Computed values

| compound | symmetry | case | method | remark | E_surf [J m-2] |
|---|---|---|---|---|---|
| ordered In0.8Al0.2P0.4As0.6(100) slab | I-4m2 | 8.4-Å-thick slab | vdW-DF-cx | doubtful: it includes the strain energy of another functional's geometry | 0.7 |
| ordered Ge0.5Si0.5O2(110) slab | C2221 | 5.0-Å-thick slab | SevenNet-0+D3(BJ) (machine-learned potential) | - | 0.7 |
| CoAl | C2/m | (001) surface, 15.5 Å film | DFT (PBEsol) | - | 2.2 |
| Ni2In3 | P-3m1 | (0001) surface, 5.3 Å film | DFT-LDA | doubtful: it includes the strain energy of another functional's geometry | 1.3 |
| Li2MgPb | P63/mmc | (0001) surface, 17.3 Å film | r²SCAN+D3(BJ) | doubtful: it includes the strain energy of another functional's geometry | 0.5 |
| FeSi-type PtAl(001) slab | - | 7.3-Å-thick slab | DFT (r2SCAN) | - | 1.5 |
| AlWMo(100) slab | I4mm | 8.1-Å-thick slab | optB88-vdW | doubtful: it includes the strain energy of another functional's geometry | 3.0 |
| ordered Hf0.5Zr0.5N(001) slab | I41/amd | 6.8-Å-thick slab | DFT (PBEsol) | - | 1.7 |
| C40 NbSi2 | P6222 | (0001) surface, 8.8 Å film | revPBE | doubtful: it includes the strain energy of another functional's geometry | 2.1 |
| L12 VPt3(111) slab | - | 9.1-Å-thick slab | DFT (PBE) | - | 1.7 |
| Ti2HfCN2(010) slab | Imm2 | 8.7-Å-thick slab | DFT (r2SCAN) | - | 1.6 |
| rock salt KH(001) slab | - | 16.8-Å-thick slab | revPBE | doubtful: it includes the strain energy of another functional's geometry | 0.1 |
| GaAlNAs(11-20) slab | P3m1 | 3.6-Å-thick slab | DFT (r2SCAN) | - | 0.1 |
| Hg2ZnSTe2(010) slab | Imm2 | 8.8-Å-thick slab | DFT (PBEsol) | - | 0.2 |
| MgZn2Te3(100) slab | Imm2 | 10.9-Å-thick slab | WC | doubtful: it includes the strain energy of another functional's geometry | 0.4 |
| Zr2Rh2BiSb(11-20) slab | R3m | 9.0-Å-thick slab | DFT (PBE) | - | 1.4 |